DFT results

Within MACE-MPA-0 (machine-learned potential), Ti₂Ta₂GeSi (P4mm, no. 99) is found to have an elastic constant C44 of 92.06 GPa and a Poisson's ratio (Hill average) of 0.282.
AlRuGa (Pmmm) was studied in PBEsol+DMFT, where its calculated band gap equals 0.0 eV.